Calculated properties

formula & space group & system & method & magnetic moment [μB per atom] \\
\hline
TiCrN₂ & #123 & biaxially strained by -1.2% in the (110) plane & optB86b-vdW & 0.6 \\